{"formula": "α-gallium oxide", "sg": "R-3c", "case": "Ag_i center", "xc": "r2SCAN with HSE06 band edges", "remark": "a lower state may be missing", "zero-phonon line energy E_ZPL for capture of an electron by the defect with charge +2 [eV]": 2.65, "Franck-Condon shift dFC for capture of an electron by a center of charge +2 [eV]": 1.06, "mean phonon energy Eph for capture of an electron by the +2 charge state [meV]": 69, "lower bound on the HR factor for electron capture at charge +2": 15.3, "classical activation energy for non-radiative electron capture by a centre of charge +2 [eV]": 0.60, "full width at half maximum of the emission band at 300 K for electron capture at charge +2 [eV]": 0.68}